DFT results

| Compound | Space group | Method | Largest atomic spin magnetic moment [μ_B] |
|---|---|---|---|
| NaCaCrH$_6$ | F$\bar{4}$3m, #216 | vdW-DF | 2.729 |
| K$_2$Li$_2$RhO$_4$ | C2/m, #12 | r²SCAN | 0.566 |